cesium hexafluoroplatinate(IV) (Cs2PtF6) (space group #225); SCAN; atomic volume 20.3 Å3/atom
ordered Al0.5Sc0.5N (space group #12), -3% (100) biaxial strain; GGA-PBEsol; atomic volume 9.4 Å3/atom
AgRu2W (space group #63); r2SCAN+SOC; E_f 0.38 eV per atom
LiNaSe (space group #131); GGA-PBEsol; directionally averaged hole effective mass (harmonic mean) 0.679 mₑ; G_Hill 13.55 GPa; Hill-averaged Young's modulus 35.29 GPa; c11 53.45 GPa; c12 18.21 GPa
Ir3CoSb4Te4 (space group #146); r²SCAN; directionally averaged hole effective mass (harmonic mean) 0.286 mₑ; frequency of the highest optical mode at Γ in the computed cell 234.5 cm⁻¹; IrSbTe–CoSbTe mixing energy (P213 endmembers as reference) 5.962 meV atom⁻¹
TlKS (space group #11); r²SCAN (remark: doubtful); average electron effective mass 0.43 mₑ
NiScLiSi (space group #216), (001) biaxial strain, ε∥ = +2.4%, ε⊥ = 0; PET-OMat-S (machine-learned potential); lowest zone-centre optic mode frequency (negative when imaginary) 190.1 cm⁻¹
Hf2Sn3S10 (space group P-3m1), +5.4% shear strain between [11-20] and [0001]; HSE06+D3(BJ); calculated direct band gap 2.455 eV
TaAg3SSe3 (space group #160), -2.25% (0001) biaxial strain; GGA-PBEsol (remark: without LO-TO splitting); highest-frequency Γ mode without LO–TO splitting 380 cm⁻¹
Al4YSr (space group #216), -1% (110) biaxial strain; HSE; D(E) averaged from about 0.2 eV below to about 0.2 eV above EF 0.462 states/eV per atom; elastic strain energy 2.134 meV atom⁻¹; ⟨σ∥⟩ (tension positive) -1.574 GPa
Rh3TiSc2 (space group #65); rMS-RPBEl (remark: doubtful: it includes the strain energy of another functional's geometry); E_f -0.92 eV per atom
LiSmS2 (space group R-3m), +2.25% shear strain between [0001] and [11-20]; GGA-PBEsol; lowest zone-centre optic mode frequency (negative when imaginary) 148.4 cm⁻¹
SrAgZn2In (space group Imm2); HSE; atomic volume 23.5 Å3/atom
AuMn2Ge (space group #123); r²SCAN; crystal density 9.791 g/cm^3; average nearest-neighbour interatomic distance 2.803 Å; a-axis length 4.106 Å; cell parameter along the c axis 3.817 Å; mean distance d_avg of the 12 nearest atoms from the Au site 2.837 Å
ordered InP0.4As0.6 (space group #8), external pressure of 6 GPa; GGA-PBEsol; lowest zone-centre optic mode frequency (negative when imaginary) 38.62 cm⁻¹
AuAs (space group #11), cell parameters taken from AuSb; PET-OMat-S (machine-learned potential) (remark: without LO-TO splitting); highest-frequency Γ mode without LO–TO splitting 156 cm⁻¹
ZrCdSeO6 (space group #149), cell parameters taken from CdTiSeO6; GGA-PBEsol; lowest zone-centre optic mode frequency (negative when imaginary) -102.0 cm⁻¹
Ac2SeSBr2 (space group #115), (001) biaxial strain, ε∥ = +1.5%, ε⊥ = 0; r²SCAN (remark: without LO-TO splitting); highest-frequency Γ mode without LO–TO splitting 205 cm⁻¹
ScTiO (space group P4/nmm); r2SCAN+rVV10; calculated Eg 0.00 eV
BiAlS3 (space group P21/m); GGA-PBEsol; B0 43 GPa
RhNi3Mn2Sc2 (space group #69); HSE (remark: doubtful: the cell isn't fully relaxed); atomic volume 14.8 Å3/atom
AgCuScNaCl6 (space group #146); AM05; atomic volume 22.8 Å3/atom
ZnAgSH (space group #166); GGA-PBEsol (remark: without LO-TO splitting); highest-frequency Γ mode without LO–TO splitting 1437 cm⁻¹
InCu (space group #194), -1.5% [1-100] uniaxial strain; MACE-MPA-0 (machine-learned potential); elastic strain energy 0.313 meV atom⁻¹; uniaxial stress (+ tensile, − compressive) -0.360 GPa